## orthorhombic Al4P3Sb [Amm2]
PBEsol results
mean atomic volume: 22.5 Å³ per atom

## tetragonal FeCdO2 [I4122]
PET-OMat-S (machine-learned potential) results
remark: doubtful: the cell and its end members may not have kept one structure
alloy formation enthalpy from the P42/mmc parent compounds FeO and CdO: -17.09 meV/atom